{"compound": "Zn2PtCaGe", "space_group": "No. 107", "method": "r2SCAN, for the best-conducting or the mean polarisation", "lowest plasmon energy (best-conducting or mean polarization) [eV]": 13.92}
{"compound": "AgS2", "space_group": "No. 205", "method": "anisotropic Eliashberg theory in PBEsol", "anisotropic Eliashberg Tc [K]": 2.9}
{"compound": "Li3Cu", "space_group": "Fm-3m", "method": "r²SCAN", "computed bandgap energy [eV]": 0.00}
{"compound": "CaSr2Ba3O6", "space_group": "No. 25", "method": "r²SCAN", "remark": "without LO-TO splitting", "highest-frequency Γ mode without LO–TO splitting [cm^-1]": 507}
{"compound": "PbHg(SCN)4", "space_group": "I222", "method": "r²SCAN", "computed bandgap energy [eV]": 2.53}
{"compound": "SnAcCaH", "space_group": "No. 129", "method": "r2SCAN+rVV10", "magnetization M [Bohr magnetons per atom]": 0.00}
{"compound": "Hf2N2Se", "space_group": "No. 194", "system": "temperature: 300", "method": "Boltzmann equation in PET-MAD, on a structure that the potential relaxed and DFT didn't", "fractional contribution of the wave-like channel to κph at T = 300 K from the BTE using a machine-learning potential (MLP) [%]": 1, "τ_4ph⁻¹/τ_tot⁻¹ for heat-carrying phonons at T = 300 K (machine-learned potential, Boltzmann equation) [%]": 6, "κ-weighted median phonon MFP (MLIP, BTE, 300 K) [nm]": 27.5}
{"compound": "Al2Y3", "space_group": "No. 127", "method": "PBEsol", "average volume per atom [Å³ per atom]": 25.5}
{"compound": "Sr5(AsO4)3Cl", "space_group": "P63/m", "method": "HSE06", "computed minimum direct band gap [eV]": 6.05}
{"compound": "MoK2Ge2", "space_group": "No. 148", "method": "r²SCAN", "maximum atomic magnetic moment μ_max [μ_B]": 0.63, "saturation magnetic polarisation Js [T]": 0.00, "magnitude of the spin polarisation of the Fermi-level density of states [%]": 0.0, "energy advantage of parallel spin alignment over the best alternative arrangement [meV per magnetic atom]": -30}
{"compound": "BiAgS2", "space_group": "No. 166", "method": "r²SCAN", "ion-clamped dielectric constant": 14.64, "minimum optical phonon frequency at q = 0 [cm^-1]": 61, "max. Gamma-point phonon frequency (incl. LO/TO splitting) [cm^-1]": 253, "mean infrared-active phonon frequency [cm^-1]": 83}
{"compound": "ScC2O3", "space_group": "P-1", "method": "r2SCAN+rVV10", "remark": "without LO-TO splitting", "highest-frequency Γ mode without LO–TO splitting [cm^-1]": 1833}
{"compound": "kalsilite AlKSiO4", "space_group": "No. 159", "method": "r²SCAN", "density ρ [g/cc]": 2.61, "energy above the convex hull of competing phases [meV atom⁻¹]": -53, "cohesive energy [eV/atom]": 5.95, "lab value": "AlKSiO4 (kaliophilite (synthetic)): density 2.641 g/cm³ (298 K)"}
{"compound": "Pt2Mg2Sr", "space_group": "No. 139", "method": "r²SCAN", "spectral bandwidth of optical hyperbolicity [eV]": 0.00, "CIELAB chroma C*ab": 3, "lightness index L*": 76, "CIELAB red–green component": -2, "color coordinate b*": 0.00, "smallest principal value of ħω_p [eV]": 4.18}
{"compound": "In2CdBa3", "space_group": "No. 164", "method": "PBE", "density ρ [g/cc]": 5.36, "energy above the convex hull of competing phases [meV atom⁻¹]": 11, "cohesive energy [eV/atom]": 2.23, "DOS at the Fermi level [per eV per atom]": 0.67}
{"compound": "Th3CdN", "space_group": "Pm-3m", "method": "PBEsol", "magnetization M [Bohr magnetons per atom]": 0.00}